compound; space group; case; theory; result
monoclinic InCu2S3; Cm; -; PBEsol; atomic volume 19 Å^3/atom
orthorhombic VGaO4; Cmcm; (1 1 0) surface plane, 4.6 Å thick film; vdW-DF-C09; CBM depth below vacuum 6.1 eV
NbW; Cmmm; -; PBEsol; atomic volume 16 Å^3/atom
MnPt4PdAs; P4/mmm; Re substituting for Mn, 1 in 4; MACE-MPA-0 (machine-learned potential); substitution energy 1.6 eV